Pd2ZnSi2 [No. 12] by r²SCAN → density of states within about 0.4 eV of the Fermi level 0.286 states/eV per atom, highest zone-centre vibration of the computed cell 381.0 cm⁻¹